Simulation summary

crystal  case  theory  shortest interfacial N–Mo bond, adsorbate N to surface Mo [angstrom]  N–N bond distance in the adsorbate [angstrom]
N₂* on Mo(110) at an EtCp precoverage of 2.3 nm⁻²  1.75 nm² cell  rev-vdW-DF2  2.06  1.33